[DFT (PBE)] GeO2 (C2/c) (remark: doubtful): harmonic average of the effective mass of holes over crystal directions = 6.668 m_e
[DFT (PBE)] NiMgF4 (Cmmm, #65) (remark: doubtful: it includes the strain energy of another functional's geometry): E_form = -2.58 eV per atom
[DFT (PBEsol)] Al6AgAuHf4 (C2/m, #12), +2% biaxial strain in the (001) plane, other dimensions held: avg. NN distance rNN = 2.788 Å, shortest center-to-vertex distance in the Ag coordination polyhedron = 2.620 Å, d_max from Ag to its first coordination shell = 2.660 Å
[rigid-ion Morse (force field)] SrCaSn2O6 (Imm2): V/N = 12.9 Å³/atom
[DFT (PBE)] BiCl3, sheet, on the lattice of YCl3: EA = 4.30 eV
[PET-OMAD-S (machine-learned potential)] Cd4KP3 (R-3m, #166), -1.5% biaxial strain in the (0001) plane: lowest zone-center optical phonon frequency (negative if imaginary) = 40.14 cm^-1
[PET-OMat-S (machine-learned potential)] Mn3Fe3Sn2N2 (P-4m2) (remark: without LO-TO splitting): highest phonon wavenumber at q = 0 (without LO–TO splitting) = 543 cm^-1
[revTPSS] ordered In0.2Ga0.6Al0.2Sb (R3m, #160), +2% biaxial strain in the (0001) plane, other dimensions held: theoretical bandgap energy = 0.00 eV
[PET-OMat-S (machine-learned potential)] monoclinic ZrO2 (P2_1/c, #14), -0.5% biaxial strain in the (010) plane: total energy per atom referenced to zero strain = 0.468 meV/atom, average in-plane stress (σxx + σyy)/2 (tensile > 0) = -1.180 GPa
[DFT-LDA] GeSb2S4, two-dimensional crystal (remark: doubtful): EA = 5.96 eV
[DFT (PBEsol)] InGaAsBi (Cm, #8): V/N = 29.8 Å³/atom
[DFT (PBE)] BaSrHfTiO6 (F-43m) (remark: doubtful): harmonic average of the effective mass of holes over crystal directions = 1.252 m_e
[PBE+D3(BJ)] ordered Ge1.5Si1.5N4 (Imm2, #44): harmonic average of the effective mass of holes over crystal directions = 0.778 m_e
[DFT (PBEsol)] Al3PAs2 (P3m1, #156): harmonic average of the effective mass of holes over crystal directions = 0.295 m_e, arithmetic mean of the Voigt and Reuss shear moduli = 41.52 GPa, modulus of elasticity (Hill average) = 105.6 GPa, elastic stiffness constant C11 = 140.5 GPa, elastic stiffness constant C12 = 49.61 GPa
[DFT (PBEsol)] chalcopyrite MgSiP2: E_form = -0.42 eV per atom
[DFT (PBEsol)] Cs2PtI3F3 (Fmm2): lowest zone-center optical phonon frequency (negative if imaginary) = -31.67 cm^-1
[DFT (PBE)] FeLiCs2F6 (P-3m1, #164): E_form = -2.65 eV per atom
[DFT (PBEsol)] SnGeSi (Imm2, #44): V/N = 25.4 Å³/atom
[DFT (PBEsol)] Ga2HgS4 (Ama2, #40) (remark: doubtful): avg. NN distance rNN = 2.305 Å
[r2SCAN meta-GGA] Pb8Cd2S5Te5 (Cm) (remark: doubtful): harmonic average of the effective mass of holes over crystal directions = 0.506 m_e
[DFT-LDA] ordered MgS0.875Se0.125 (P3m1, #156): CBM effective mass = 0.24 m_e
[GW (G0W0@PBE)] rock-salt RbI (Fm-3m, #225): theoretical bandgap energy = 6.03 eV [lab value: band gap 6.1 eV (rocksalt)]
[DFT (PBEsol)] PbBiBa2S6 (C2/m, #12): V/N = 28.0 Å³/atom
[LAK] ordered Mg0.5Zn0.5O (P3m1, #156), P3m1 order with 33% unlike pairs (remark: doubtful: it includes the strain energy of another functional's geometry): E_form = -2.37 eV per atom